Calculations on Br replacing O (site 3 of 4) in CaGa$_4$O$_7$ (space group C2/c, No. 15) (1 in 14) with r2SCAN yield a unit cell dimension a of 13.43 Å, a lattice constant b of 9.311 Å, a c-axis lattice parameter of 5.746 Å, a ⟨d⟩ from the doped site to its 2 NNs of 2.509 Å and a relative variation of the volume per atom of 5.787 %. Calculations on Pb replacing Sn (site 1 of 2) in HfZrSn$_2$Se$_8$ (space group P3m1, No. 156) (1 in 6) with r²SCAN+D3(BJ) yield a unit cell dimension a of 3.807 Å, a c-axis lattice parameter of 24.84 Å, a ⟨d⟩ from the doped site to its 6 NNs of 2.788 Å and a relative variation of the volume per atom of 0.509 %. With r2SCAN, we obtain for O replacing S (next to 1 Mn and 2 Nb) in a sheet of NbMn$_2$S$_6$ (1 in 18) a unit cell dimension a of 3.352 Å, a lattice constant b of 17.18 Å, a thickness d from the bottommost to the topmost atom of 3.182 Å, a ⟨d⟩ from the doped site to its 3 NNs of 2.019 Å and a per-atom area change ΔA/A$_0$ of -1.085 %. With r2SCAN, we obtain for N replacing O (3-fold site) in Sr$_2$InSbO$_6$ (space group C2/m, No. 12) (1 in 18) a unit cell dimension a of 9.929 Å, a lattice constant b of 5.764 Å, a c-axis lattice parameter of 5.787 Å, a ⟨d⟩ from the doped site to its 2 NNs of 2.101 Å and a relative variation of the volume per atom of 0.977 %.